Computed values

At the HSE06 with spin-orbit coupling level, GePo (P2_13, no. 198) shows a calculated band gap Eg of 0.23 eV.